Computed values

r2SCAN on HSE06 geometries gives substitutional Ca on the Ga site in beta-Ga₂O₃ (space group C2/m) (charge +1, spin 1, on the Ga site with 6 O at a mean 2.00 Å, about C1 symmetry, nucleus: O with 2 Ga at 1.88 Å and 1 Ca at 2.24 Å, 3.45 Å from the atom with the most spin) (remark: in a test radical the isotropic part was over 25% off the all-electron value) an isotropic ¹⁷O hyperfine coupling a of -48.6 MHz and an axial ¹⁷O hyperfine coupling b (A∥ = a + 2b) of -41.1 MHz. DFT (r2SCAN) gives vanadium at the coincidence-lattice interface of molybdenum (110) with the (0001) face of β-phase Si₃N₄ (areal solute density 1/1.05 nm⁻², commensurate 15:2 surface cells, θ = 19.5°, ε(Si₃N₄) = 3.6%, 1.5%) (remark: not checked against measurements; an idealized interface, with no sites tried inside the Si3N4; the fracture surfaces are metastable) a free-surface segregation energy from a substitutional site in bulk Mo (negative if bound) (solute on the Mo fracture surface) of -0.05 eV. DFT-PBEsol gives a P adatom on Mo(100) a distance to the nearest Mo atom (at its lowest site) of 2.45 Å, a height above the clean surface's outermost atom (at its lowest site) of 1.10 Å, a Bader charge (at its lowest site) of -0.90 e and a magnitude of its Hirshfeld spin moment (at its lowest site) of 0.00 μB. PBEsol ΔSCF on r2SCAN+rVV10 geometries predicts that a Si atom (bonded to N and 3 C) of intact adsorbed SiMe3(NMe2) on bare a-Al₂O₃ (surface concentration Γ = 0.90 nm⁻²) (remark: not checked against measurements; one small patch, and a learned potential made the glass; at best metastable, as a reacted form is lower) has a core-level Si 2p3/2 binding-energy shift (relative to Si bonded to N and 3 C in gaseous SiMe3(NMe2)) of 0.99 eV. DFT (r2SCAN) predicts that an O atom (bonded to 1 In and 3 Zn; 3.15 Å from the defect) at an O vacancy (charge 0; the missing O was bonded to 2 In and 1 Zn; nearest metals Zn at 1.6 Å, In at 1.7 Å, In at 1.8 Å, In at 3.3 Å and Zn at 3.6 Å) in amorphous In-Zn oxide (In:Zn = 1:2) (remark: not checked against measurements; a learned potential made the glass; with the core hole its sign may differ) has an initial-state O 1s binding-energy shift (relative to its element's mean in the defect-free film) of 0.23 eV and an initial-state O 1s binding-energy shift (relative to the same atom without the defect) of -0.05 eV. RPBE//rev-vdW-DF2 predicts that the elementary step CH₃CH₂I* → CH₃CHI* + H* on Cl-covered Rh(111) with 6.0 preadsorbed Cl atoms per nm² (1.01 nm² surface supercell) has an activation barrier from the adsorbed reactant of 1.46 eV and a reverse activation barrier from the separately adsorbed products of 0.61 eV. r2SCAN on HSE06 geometries gives Ga on Ti's site next to a vacancy of O in rutile TiO2 (space group P42/mnm) (charge 0, spin 1/2, about C1 symmetry, nucleus: Ti with 6 O at 1.84 to 2.06 Å, 2.82 Å from the atom with the most spin) (remark: the defect's images may have set the spin's place) a net spin on the atom (in its Voronoi cell) of 0.117 electrons. CCSD(T)//ωB97X-D3(BJ) gives the gas-phase dissociative ionization e⁻ + SrCp2 → SrCp + Cp⁺ + 2 e⁻ (remark: not checked against measurements) a thermochemical threshold energy at 0 K of 12.26 eV. LAK on r2SCAN geometries predicts that an O atom (bonded to 1 Ga and 2 Zn; 3.01 Å from the defect) at an O vacancy holding one H (charge -1; as H on metal; the missing O was bonded to 1 In and 2 Ga; nearest metals In at 1.7 Å, Ga at 1.9 Å, Ga at 1.9 Å, Ga at 3.2 Å and Ga at 3.6 Å) in a-InGaZnO (In:Ga:Zn = 1:4:1) (remark: such values missed their lab check; a learned potential made the glass; metals trap two of the electrons, and in HSE06 such forms are almost never as stable as charge +1) has a quadrupole coupling C_Q of ¹⁷O of 5.10 MHz. RPBE ΔSCF on r2SCAN+rVV10 geometries predicts that a C atom (bonded to 3 H and C) of intact adsorbed HNEtMe on adsorbate-free Cu(111) (surface concentration Γ = 1.14 nm⁻²) (remark: its lab check passed, but had no case like this; the hole is probably overscreened in this small cell) has a core-level C 1s binding energy (from the Fermi level, calibrated to one measured line) of 284.97 eV. hybrid DFT (HSE06) predicts that B on Si's site next to Ga on Si's site in alpha-quartz SiO2 (space group P3221) (in its lowest form at each charge) (remark: not checked against measurements) has a relaxation volume (charge -1, Fermi level at the valence band top) of -4.2 Å³ and a relaxation volume (charge -1, Fermi level at the conduction band bottom) of -21.0 Å³. transition-state theory with Eckart tunneling on PBE0-D3(BJ)//ωB97X-D3(BJ) gives the homogeneous gas-phase protolytic reaction between SiH₃N(CH₃)₂ and H₂O₂ producing SiH₃OOH and HN(CH₃)₂ (remark: the same calculation in ωB97M-V missed its lab check on rates) a log10 of the rate constant in cm³ molecule⁻¹ s⁻¹ (100 °C, high-pressure limit) of -19.9, a log10 of the rate constant in cm³ molecule⁻¹ s⁻¹ (200 °C, high-pressure limit) of -18.7, a log10 of the rate constant in cm³ molecule⁻¹ s⁻¹ (300 °C, high-pressure limit) of -18.0 and a log10 of the rate constant in cm³ molecule⁻¹ s⁻¹ (400 °C, high-pressure limit) of -17.4. transition-state theory on HSE06-D3(BJ)//r2SCAN+rVV10 predicts that the reaction Si2H6(g) → Si2H5* + H* (dissociative adsorption; Si2H5 goes to the Ge atom and H to the Si atom) at the two atoms of one dimer (bare Si and bare Ge) on clean Si0.5Ge0.5(001)-2×1, strained to the lattice of Si (−2.0%) (2.36 nm² cell) (remark: r2SCAN+rVV10 missed its lab check on barriers; one random arrangement of the alloy) has a log10 of the rate of crossing the barrier in s⁻¹ (from the gas at 1 Torr, per free site, 600 °C) of 4.3, a log10 of the rate of crossing the barrier in s⁻¹ (from the gas at 1 Torr, per free site, 800 °C) of 3.9, a log10 of the rate of crossing the barrier in s⁻¹ (from the gas at 1 Torr, per free site, 1000 °C) of 3.7, a log10 of the rate constant of crossing the barrier in s⁻¹ (from the adsorbed state, 400 °C) of 9.2, a log10 of the rate constant of crossing the barrier in s⁻¹ (from the adsorbed state, 600 °C) of 9.7 and a log10 of the rate constant of crossing the barrier in s⁻¹ (from the adsorbed state, 800 °C) of 10.0. DFT-PBEsol predicts that a single Cr atom adsorbed on graphene (remark: the same calculation in r2SCAN+rVV10 missed its lab check on barriers) has a hopping diffusion barrier in the easiest direction of 0.071 eV. DD-r2SCAN predicts that substitutional Ag on the Zr site in monoclinic ZrO₂ (space group P2₁/c) (total magnetization (μB): 0 for q = -1, 1 for q = -2) (remark: the host also self-traps holes; such barriers missed their lab check, and real ones can be far lower) has a classical capture barrier from the configuration-coordinate curves (hole capture at charge -2) of 0.38 eV and a Marcus capture barrier (hole capture at charge -2) of 0.25 eV. LAK on r2SCAN geometries predicts that an O atom (bonded to 1 In and 2 Ga; 2.91 Å from the defect) at an O vacancy with one H 3.9 Å away (charge -1; as H on metal; the missing O was bonded to 1 Ga and 3 Zn; the metals nearest to the vacant site are Ga at 1.6 Å, Zn at 1.6 Å, Ga at 2.0 Å, Ga at 3.2 Å and Ga at 3.3 Å) in amorphous In-Ga-Zn oxide (In:Ga:Zn = 1:3:2) (remark: such values missed their lab check; a learned potential made the glass; it may ionize in a larger cell; metals trap two of the electrons, and in HSE06 such forms are almost never as stable as charge +1; the sign means little, as η is near 1) has a quadrupole coupling C_Q of ¹⁷O of 4.22 MHz. harmonic transition-state theory on rev-vdW-DF2 predicts that the dissociation of adsorbed (CH₃)₃CNH₂ into CH₃C(CH₂)(CH₃)NH₂* and H* on Ir(111) bearing 1.9 hexafluoroacetylacetonate per nm² (1.61 nm² cell, hfac: hexafluoroacetylacetonate) (remark: this method missed its lab check on clean surfaces' barriers; any barrier to entering the layer is left out; may be too fast, as any rise to the separated fragments isn't counted) has a log10 of the reaction probability per collision from the gas (300 °C, if the layer doesn't block it) of 0.0. DFT (r2SCAN) predicts that an O atom (bonded to 4 Zn at 1.96 to 2.08 Å) in In-Zn-O in the amorphous phase (In:Zn at. ratio 1:5) (quenched sample no. 3, free of defects) (remark: such values missed their lab check; a learned potential made the glass) has a quadrupole coupling C_Q of ¹⁷O of -3.23 MHz and a field-gradient asymmetry η of 0.72. TASK on r2SCAN geometries predicts that the R3m phase of InGaZnO₄ with tungsten impurities occupying 4% of the gallium lattice sites (4.9×10²⁰ per cm³) (Ga–Zn layer-segregated crystal, periodically repeated neutral dopant, fixed undoped r2SCAN cell, 3m-symmetric site, no spin–orbit coupling) (remark: not checked against measurements; another form is close in energy, and other methods may prefer it) has a dopant scattering potential for electrons (rms matrix element times cell volume, between states 0.50 Å⁻¹ apart and 0.80 eV from the band edge) of 11 eV Å³. finite-field PBEsol predicts that those unreacted O-H bonds that were held in place (5 per cell) around the step O-Si(SiCl3)Cl2* + H2O → O-Si(SiCl3)Cl(OH)* + HCl (earlier: Si2Cl6 binds at O-H and loses Cl as HCl; SiCl3 = trichlorosilyl) on InGaZnO₄ (amorphous, surface OH: 6.9 nm⁻²) (1.2 nm² supercell) (remark: not checked against measurements; one small patch, and a learned potential made the glass; another conformer than in r2SCAN+rVV10; the product may have lower forms; each bond is taken as a local mode) has a summed infrared intensity of their stretches (after the step, field normal to the surface) of 69 km/mol. hybrid DFT (HSE06) gives an O vacancy in amorphous SnO2 (mean over 15 sites with 3 Sn around the O site) (remark: a learned potential made the glass; not checked against measurements) a lowest single-hop barrier (charge +2, the vacancy moves) of 0.77 eV. DD-PBE0 on HSE06 geometries gives the N–S complex (N_O–S_O) in wurtzite ZnO (space group P6₃mc) (charge 0, spin 1/2, about Cs symmetry, nucleus: Zn with 2 O at 1.95 Å, 1 N at 1.98 Å and 1 S at 2.26 Å, 1.98 Å from the atom with the most spin) a quadrupole coupling eQVzz/h of ⁶⁷Zn of 17.7 MHz and a net spin on the atom (in its Voronoi cell) of 0.037 electrons. HSE06 on r2SCAN geometries gives InGaZnO₄ in the R3m structure with 25% Pb occupancy of the Zn positions (dopant density 3.1×10²¹ cm⁻³) (Ga and Zn ordered into separate layers, periodic C1h impurity centers in the neutral charge state, lattice vectors from r2SCAN before doping, SOC off) (remark: not checked against measurements; the host is distorted throughout the cell) a theoretical gap between the doped cell's filled and empty bands (at the sampled k-points) of 1.946 eV. harmonic transition-state theory on r2SCAN+rVV10//rev-vdW-DF2 gives the reaction Ti(CH3)2Cp2* → Ti(CH3)2(Cp)* + (Cp)* on Si-terminated C54-TiSi2(111) precovered with 13.2 H per nm² (1.82 nm² surface supercell) (remark: the same calculation in rev-vdW-DF2 missed its lab check on clean surfaces' barriers; the layer has a lower arrangement that the search missed; the surface itself rearranges; counts from the reactant's rearranged layer; the top may be too high, as its layer is in a higher form than the reactant's; the search may have missed a lower arrangement of the layer; may include a further rebuilding of the surface; a lower path may have been missed; may be too fast, as any rise to the separated fragments isn't counted) a log10 of the reaction probability per collision from the gas (300 °C, if the layer doesn't block it) of -15.7.